Simulation summary

crystal	system	functional	remark	C_Q(¹⁷O) [MHz]
low-density non-crystalline InGaZnO4 (mass density 5.24 g/cm³)	O atom (bonded to 1 In and 2 Ga at 1.89 to 2.19 Å), defect-free, quenched sample 4	HSE06 on r2SCAN geometries	such values missed their lab check; a learned potential made the glass	5.63